Task: estimate the r2SCAN on r2SCAN+rVV10 geometries result for a surface Si atom (bonded to 4 Ni and Si, and to F of the adsorbate; 0.1 Å above the adsorbate-free surface's top heavy atom) beside adsorbed atomic F on bare, unpassivated NiSi(010) (space group No. 62, Pnma setting, b shortest) (coverage 0.89 per nm²) (remark: the thin slab distorts; the surface is metastable, as it has a lower form).
Answer: ground-state Bader charge of Si 1.06 e and Bader charge on Si in the core-hole state, including the charge of the hole 0.41 e

Q: What does r2SCAN on r2SCAN+rVV10 geometries give for a surface Si atom (bonded to 2 Si and 4 Ti, and to O of the adsorbate; level with the adsorbate-free surface's top heavy atom) beside intact adsorbed O2 on bare C54-TiSi2(001) (coverage 0.64 per nm²) (remark: the thin slab distorts; the surface is metastable, as it has a lower form; at best metastable, as a reacted form is lower)?
A: The ground-state Bader charge of Si is 0.32 e and the Bader charge on Si in the core-hole state, including the charge of the hole is -0.22 e.

Q: What does r2SCAN on r2SCAN+rVV10 geometries give for a Si atom (in a molecule with no bond to the surface; bonded to 3 O and C) of intact adsorbed Si(nPr)(OMe)3 on OH-terminated amorphous SiO₂ (4.1 OH nm⁻²) (coverage 0.69 per nm²) (remark: one small patch, and a learned potential made the glass; the surface is metastable, as it has a lower form)?
A: The ground-state Bader charge of Si is 3.08 e, the Bader charge on Si in the core-hole state, including the charge of the hole is 2.89 e and the increase in the adsorbate's Bader electron population with the core hole (an overestimate of the charge transfer) is 0.07.

Task: estimate the r2SCAN on r2SCAN+rVV10 geometries result for a surface Si atom (bonded to 3 Co and 3 Si, and to Cl of the adsorbate; 0.2 Å below the adsorbate-free surface's top heavy atom) beside reacted ClF3 (split into Cl (on Si) and 3 × F (on Si)) on clean Si-Co-Si trilayer-terminated CoSi₂(111) (coverage 0.91 per nm²) (remark: other products may be lower).
Answer: ground-state Bader charge of Si 0.98 e and Bader charge on Si in the core-hole state, including the charge of the hole 0.11 e

Q: What does r2SCAN on r2SCAN+rVV10 geometries give for a surface Si atom (bonded to 3 Si, and to Si of the adsorbate; 0.3 Å below the adsorbate-free surface's top heavy atom) beside reacted SiH4 (split into SiH3 (on Si) and H (on Si)) on adsorbate-free Si(100) with buckled Si-Si dimers in a p(2×2) arrangement (coverage 0.85 per nm²) (remark: other products may be lower)?
A: The ground-state Bader charge of Si is -0.04 e and the Bader charge on Si in the core-hole state, including the charge of the hole is -1.50 e.

Q: What does DFT-r2SCAN give for Si_i in amorphous TaC (relaxed from the largest voids, mean over sites) (remark: a learned potential made the glass)?
A: The QTAIM charge of Si at the equilibrium position is 0.90 e, the atomic volume of Si at its relaxed site from Bader analysis is 11.4 Å3, the magnetic moment on Si at its relaxed site is 0.0 μB and the d_min(Si–X) at rest, X = any neighbouring atom is 1.92 Å.

Task: estimate the DFT-r2SCAN result for a Si atom (bonded to 4 O at 1.61 to 1.62 Å; 5.3 Å into the amorphous SiO2 from the electrode's outer plane) in a stack of amorphous SiO2 between Mo(110) electrodes with 1.8 more O per nm² (remark: one small model of the interface; the stack has a lower, rebuilt form).
Answer: ground-state Bader charge of Si 3.36 e and number of electrons gained by the core-ionized atom in bands within ~1 eV of EF 0.00

Q: What does r2SCAN on r2SCAN+rVV10 geometries give for a Si atom (bonded to 2 H, and to N of the surface) of intact adsorbed SiH2 on β-Si₃N₄(0001) termination carrying 6.0 NH₂ + 6.0 NH per nm² (coverage 0.67 per nm²)?
A: The ground-state Bader charge of Si is 1.36 e, the Bader charge on Si in the core-hole state, including the charge of the hole is 1.13 e and the increase in the adsorbate's Bader electron population with the core hole (an overestimate of the charge transfer) is 0.37.

Q: What does r2SCAN on r2SCAN+rVV10 geometries give for a surface Si atom (bonded to Si and 2 Ge, and to Si of the adsorbate; 0.1 Å below the adsorbate-free surface's top heavy atom) beside the adsorbed product of the step Si-H* + SiH2Cl2 → Si-SiH2Cl* + HCl on H/Si₀.₅Ge₀.₅(100)-(2×1) with two H per dimer, one on each atom (coverage 0.82 per nm²) (remark: one random arrangement of the alloy; the product may have lower forms)?
A: The ground-state Bader charge of Si is 0.27 e and the Bader charge on Si in the core-hole state, including the charge of the hole is -1.09 e.

Task: estimate the r2SCAN on r2SCAN+rVV10 geometries result for a Si atom (bonded to N and 3 C) of intact adsorbed SiMe3(NMe2) on clean (111) surface of copper (coverage 1.14 per nm²) (remark: the hole is probably overscreened in this small cell).
Answer: Bader charge on Si in the core-hole state, including the charge of the hole 2.07 e and increase in the adsorbate's Bader electron population with the core hole (an overestimate of the charge transfer) 0.35

Task: estimate the r2SCAN on r2SCAN+rVV10 geometries result for a Si atom (bonded to N and 3 C) of intact adsorbed SiMe3(NMe2) on Ir(111) with a quarter monolayer of O adsorbed at fcc hollows in a (2×2) pattern (coverage 0.98 per nm²) (remark: at best metastable, as a reacted form is lower; the hole is probably overscreened in this small cell).
Answer: Bader charge on Si in the core-hole state, including the charge of the hole 2.16 e and increase in the adsorbate's Bader electron population with the core hole (an overestimate of the charge transfer) 0.42

Task: estimate the DFT-r2SCAN result for Wᵢ in 4H-silicon carbide (4H polytype, charge 0).
Answer: atoms-in-molecules (AIM) charge of one silicon atom 4.0 Å from the defect's center 2.79 e

Q: What does DFT-r2SCAN give for Si_i in amorphous Ti₄₇N₃₃O₂₀ (relaxed from the largest voids, mean over sites) (remark: a learned potential made the glass)?
A: The QTAIM charge of Si at the equilibrium position is 1.72 e, the atomic volume of Si at its relaxed site from Bader analysis is 10.2 Å3, the magnetic moment on Si at its relaxed site is 0.0 μB and the d_min(Si–X) at rest, X = any neighbouring atom is 1.70 Å.

Q: What does r2SCAN on r2SCAN+rVV10 geometries give for a Si atom (bonded to N and 3 C; one of 2 alike) of intact adsorbed SiMe3(NHSiMe3) on clean (110) surface of tungsten (coverage 0.88 per nm²) (remark: at best metastable, as a reacted form is lower)?
A: The ground-state Bader charge of Si is 2.85 e, the Bader charge on Si in the core-hole state, including the charge of the hole is 2.05 e and the increase in the adsorbate's Bader electron population with the core hole (an overestimate of the charge transfer) is 0.44.

Task: estimate the DFT-r2SCAN result for Si_i in amorphous Ta₃₆Si₁₄N₅₀ (relaxed from the largest voids, mean over sites) (remark: a learned potential made the glass).
Answer: QTAIM charge of Si at the equilibrium position 1.08 e, atomic volume of Si at its relaxed site from Bader analysis 12.4 Å3, magnetic moment on Si at its relaxed site 0.0 μB and d_min(Si–X) at rest, X = any neighbouring atom 1.76 Å

Q: What does r2SCAN on r2SCAN+rVV10 geometries give for a Si atom (bonded to N and 3 C; one of 2 alike) of intact adsorbed SiMe3(NHSiMe3) on (2×2)-O_hcp/Ru(0001) at θ_O = 0.25 (coverage 0.99 per nm²) (remark: the hole is probably overscreened in this small cell)?
A: The Bader charge on Si in the core-hole state, including the charge of the hole is 2.14 e and the increase in the adsorbate's Bader electron population with the core hole (an overestimate of the charge transfer) is 0.33.

Q: What does r2SCAN on r2SCAN+rVV10 geometries give for a Si atom (bonded to 2 H and Si, and to O of the surface) of intact adsorbed Si2H6 on hydroxylated monoclinic HfO2(-111), with 2.3 terminal OH and 2.3 bridging OH per nm² (coverage 0.76 per nm²)?
A: The ground-state Bader charge of Si is 2.07 e, the Bader charge on Si in the core-hole state, including the charge of the hole is 1.21 e and the increase in the adsorbate's Bader electron population with the core hole (an overestimate of the charge transfer) is 0.59.

Task: estimate the DFT-r2SCAN result for substitutional Si on the Al site at the (111) intrinsic stacking fault in aluminum arsenide in F4̄3m (charge +1).
Answer: Bader charge of Si at the site nearest the fault plane 1.21 e, nearest-neighbour distance of Si at the site closest to the fault plane 2.394 Å, Bader charge of Si far from the fault 1.21 e and distance between Si and its closest neighboring atom, far from the fault 2.395 Å

Q: What does r2SCAN on r2SCAN+rVV10 geometries give for a Si atom (in C3H9Si; bonded to 3 C, and to Ta of the surface) of reacted SiMe3(NHSiMe3) (split into C3H10NSi (on Ta) and C3H9Si (on Ta)) on distorted cubic TaN(100) without adsorbates (coverage 0.65 per nm²) (remark: the thin slab distorts; the surface is metastable, as it has a lower form; other products may be lower)?
A: The ground-state Bader charge of Si is 1.80 e, the Bader charge on Si in the core-hole state, including the charge of the hole is 1.13 e and the increase in the adsorbate's Bader electron population with the core hole (an overestimate of the charge transfer) is 0.66.

Task: estimate the DFT-r2SCAN result for an extra Si atom in amorphous Ti42C17N41 (relaxed from the largest voids, mean over sites) (remark: a learned potential made the glass).
Answer: QTAIM charge of Si at the saddle point of the hop with the smallest migration barrier 2.03 e, volume assigned to silicon by Bader partitioning at the transition state of the lowest-activation-energy hop 10.0 Å3, atomic magnetic moment of Si at the saddle of the minimum-barrier hop 0.0 μB and distance between Si and the closest neighboring atom at the saddle point of the lowest-barrier jump 1.76 Å

Task: estimate the DFT-r2SCAN result for Al_{Si} in zircon-type ZrSiO₄ (charge -1, atom: Si with 4 O at 1.62 to 1.63 Å, 3.6 Å from the defect).
Answer: ground-state Bader charge of Si 3.18 e and shift in the QTAIM atomic charge of Si from its value in the defect-free crystal -0.01 e

Q: What does r2SCAN (VASP) give for substitutional Si on the Al site at the (111) intrinsic stacking fault in aluminum nitride in F4̄3m (charge +1)?
A: The Bader charge of Si at the site nearest the fault plane is 3.0 e, the distance from Si on the site closest to the fault plane to its nearest N neighbor is 1.769 Å, the off-site shift Δr(Si) at the site closest to the fault is 0.00 Å, the Bader charge of Si far from the fault is 3.0 e, the smallest silicon–nitrogen separation well away from the fault is 1.779 Å and the off-center displacement of Si far from the fault is 0.00 Å.

Q: What does r2SCAN on r2SCAN+rVV10 geometries give for a Si atom (bonded to H and 3 N) of intact adsorbed SiH(NMe2)3 on OH-terminated amorphous Al₂O₃ (7.2 OH nm⁻²) (coverage 0.90 per nm²) (remark: one small patch, and a learned potential made the glass; the surface is metastable, as it has a lower form)?
A: The ground-state Bader charge of Si is 2.94 e, the Bader charge on Si in the core-hole state, including the charge of the hole is 2.68 e and the increase in the adsorbate's Bader electron population with the core hole (an overestimate of the charge transfer) is 0.11.

Task: estimate the DFT-r2SCAN result for C on N's site in Si2N2O in Cmc21 (charge +1, atom: Si with 1 O at 1.61 Å, 2 N at 1.71 to 1.72 Å and 1 C at 1.84 Å, 1.8 Å from the defect).
Answer: ground-state Bader charge of Si 3.08 e